[r2SCAN+rVV10] α-cristobalite SiO2(101) with 4.9 Q³ silanols/nm², O atom (in C4H11O3Si; bonded to C and Si; accepting an H bond from O) of the adsorbed product of the step O-Si(OEt)3* + H2O → O-Si(OH)(OEt)2* + EtOH (earlier: Si(OEt)4 binds at O-H and loses OEt as EtOH), surface coverage 0.61 nm⁻² (remark: the product may have lower forms): length of the O–C bond = 1.45 Å, length of the O–Si bond = 1.63 Å, hydrogen-bond distance to the H of the donor O–H group = 1.83 Å, height relative to the topmost heavy atom of the surface before adsorption = 1.4 Å